According to r2SCAN, MgPd<sub>2</sub>O<sub>3</sub> (space group C2/m, #12) has a formation energy of -1.22 eV per atom.
According to LDA, GaAlN<sub>2</sub> (space group Cm, #8) (remark: doubtful: it includes the strain energy of another functional's geometry) has a formation energy of -1.20 eV per atom.
According to PBEsol, Ti<sub>2</sub>GaC (space group R3m, #160) has a formation energy of -0.81 eV per atom.
At the PBEsol level, Sn<sub>5</sub>Ge<sub>4</sub>Si (space group Cm, #8) shows a formation energy of 0.05 eV per atom.
According to r2SCAN, Sc<sub>4</sub>Fe<sub>2</sub>O (space group I4/mmm, #139) has a formation energy of -0.68 eV per atom.
At the rVV10 level, SrPbCl<sub>6</sub> (space group R-3m, #166) shows a formation energy of -1.44 eV per atom.
At the PET-OMat-S (machine-learned potential) level, Sr<sub>2</sub>YInTe<sub>4</sub> (space group P2/m, #10) shows a formation energy of -1.32 eV per atom.
At the mBEEF level, CaCoGe (space group P4/nmm, #129) (remark: doubtful: it relaxed to a cell whose proportions differ from the given one's by over 8%) shows a formation energy of -0.44 eV per atom.
At the PBEsol level, Cs₂RuCl₅Br (space group I4mm) shows a formation energy of -1.31 eV per atom.
At the r²SCAN+D4 level, BaSr<sub>2</sub>O<sub>3</sub> (space group C2/c, #15) shows a formation energy of -2.92 eV per atom.
At the MACE-MPA-0 (machine-learned potential) level, TiZr6Bi (space group P-3) shows a formation energy of -0.10 eV per atom.
According to PBEsol, La<sub>2</sub>MnIr<sub>2</sub> (space group C2/m, #12) has a formation energy of -0.45 eV per atom.
According to vdW-DF-C09, Sn<sub>2</sub>MgO<sub>3</sub> (space group P2<sub>1</sub>/m, #11) (remark: doubtful: it includes the strain energy of another functional's geometry) has a formation energy of -1.74 eV per atom.
According to MACE-MPA-0 (machine-learned potential), YNiMn (space group Pmma, #51) (remark: doubtful: it relaxed to a cell whose proportions differ from the given one's by over 8%) has a formation energy of -0.10 eV per atom.
At the r2SCAN level, MnFe<sub>6</sub>Ge<sub>6</sub> (space group Immm, #71) shows a formation energy of -0.05 eV per atom.
According to RPA@r²SCAN, LiS (space group P63/mmc) has a formation energy of -1.18 eV per atom.